Computed values

compound  space group  case  method  result
Sr2PdCuAs4  -  (110) film, about 8 Å thick (on the ordered crystal's own axes), with Pt for the outermost Pd  PBEsol  nearest-neighbor distance averaged over all atoms 2.579 angstrom; thickness between the outermost atoms 6.742 angstrom; first-neighbor distance from a substitutional site to the film's host atoms 2.366 angstrom
PtCu4  -  (001) film, about 7 Å thick, with Fe for the outermost Cu  PBEsol  nearest-neighbor distance averaged over all atoms 2.530 angstrom; thickness between the outermost atoms 5.548 angstrom; first-neighbor distance from a substitutional site to the film's host atoms 2.549 angstrom
MnAl3  -  thin film exposing the (100) face, ~9 Å thick, outermost Al replaced by Zn  PBEsol  nearest-neighbor distance averaged over all atoms 2.394 angstrom; thickness between the outermost atoms 7.889 angstrom; first-neighbor distance from a substitutional site to the film's host atoms 2.466 angstrom
PoGa2Se4  I4/m  (100) facet, 3.8 Å thick film  r2SCAN  nearest-neighbor distance averaged over all atoms 2.485 angstrom; separation of the film's two opposite outermost atomic planes 2.478 angstrom; separation of the closest pair of atoms 2.400 angstrom
Cs2Se  -  (010) film, about 10 Å thick, with K for the outermost Cs  PBEsol  nearest-neighbor distance averaged over all atoms 3.329 angstrom; thickness between the outermost atoms 6.818 angstrom; first-neighbor distance from a substitutional site to the film's host atoms 3.257 angstrom
CrSi2-type niobium digermanide  -  (0001) facet, 13.5 Å thick film  r2SCAN  nearest-neighbor distance averaged over all atoms 2.623 angstrom; separation of the film's two opposite outermost atomic planes 11.61 angstrom; separation of the closest pair of atoms 2.572 angstrom
disodium cyanamide  C2/m  (010) facet, 4.9 Å thick film  HSE06  nearest-neighbor distance averaged over all atoms 1.682 angstrom; separation of the film's two opposite outermost atomic planes 2.533 angstrom; separation of the closest pair of atoms 1.231 angstrom
Cs2Cu2SSe  Amm2  (010) surface, 8.0 Å film  HSE06  nearest-neighbor distance averaged over all atoms 2.569 angstrom; separation of the film's two opposite outermost atomic planes 5.671 angstrom; separation of the closest pair of atoms 2.159 angstrom